Task: estimate the transition-state theory on ωB97M-V//r2SCAN+rVV10 result for the reaction O-[C3H9Si]* + GaCl3 → O-GaCl2* + [C3H9Si]Cl at a full inhibitor layer of (dimethylamino)trimethylsilane (bound by SiMe3(NMe2) + H* → SiC3H9* + C2H7N; 2.5 per nm²) on OH-terminated amorphous HfO2 (6.7 OH nm⁻²) (1.19 nm² supercell, gas pressure 10 Pa) (remark: not checked against measurements; one patch of a glass that a learned potential made; with estimated vibrations).
Answer: base-10 logarithm of the unimolecular rate constant from the adsorbed state in s⁻¹ at 250 °C -6.7